formula, method, remark, E_ads(step foot) relative to the gas-phase atom (negative = exothermic) [eV]
"Rh/Rh(111), single adatom at an A-type step with alternating Rh and Ge edge atoms", r2SCAN+rVV10, "this method missed its lab check on metal adatoms; the adatom is metastable, as it's lower once it enters or rearranges the surface; the slab's magnetism may be an artefact; the added element's arrangement is assumed", -5.345
"single Mo adatom at an Ag-substituted close-packed step of Mo(110), with every second edge atom replaced by Ag", r2SCAN+rVV10, "this method missed its lab check on metal adatoms; the adatom is metastable, as it's lower once it enters or rearranges the surface; the slab's magnetism may be an artefact; the added element's arrangement is assumed", -5.472
isolated rhenium adatom at an A step on Re(0001), RPBE, the same calculation in r2SCAN+rVV10 missed its lab check on metal adatoms, -6.814
single molybdenum adatom at a close-packed step of W(110), PBEsol, the same calculation in r2SCAN+rVV10 missed its lab check on metal adatoms, -6.854
"a single Cu adatom at an A step (with a square microfacet), with Si in every second site of its edge, of Cu(111)", r2SCAN+rVV10, this method missed its lab check on metal adatoms; the added element's arrangement is assumed, -3.888
"single Ir adatom at an Ru-substituted B-type step of Ir(111), with every second edge atom replaced by Ru", r2SCAN+rVV10, this method missed its lab check on metal adatoms; the slab's magnetism may be an artefact; the added element's arrangement is assumed, -6.617
a single Ir adatom at a close-packed step of Ta(110), r2SCAN+rVV10, this method missed its lab check on metal adatoms; the program warned about an electronic state; the slab's magnetism may be an artefact, -8.968
a single Ru adatom at a B step (with a triangular microfacet) of fcc Co(111), r2SCAN+rVV10, this method missed its lab check on metal adatoms, -5.945
isolated gold adatom at an A step on Au(111), RPBE, the same calculation in r2SCAN+rVV10 missed its lab check on metal adatoms, -2.364
"single Ru adatom at an Mn-decorated B step of Ru(0001) (triangular microfacet, Mn in every third edge site)", PBEsol, the same calculation in r2SCAN+rVV10 missed its lab check on metal adatoms; functionals disagree on its spin; the added element's arrangement is assumed, -6.845
single Ru atom adsorbed at the B step edge (triangular microfacet) of Ni(111), r2SCAN+rVV10, "this method missed its lab check on metal adatoms; the adatom is metastable, as it's lower once it enters or rearranges the surface", -5.538
single Ru atom adsorbed at the B step edge (triangular microfacet) of Pt(111), RPBE, the same calculation in r2SCAN+rVV10 missed its lab check on metal adatoms; the program warned about an electronic state, -4.621